Calculated properties

C6 Si5 Sn1 [No. 156] (+1.5% axial strain in the [11-20] direction) was studied in GFN1-xTB (tight binding), where its volume equals 11.7 Å³ per atom.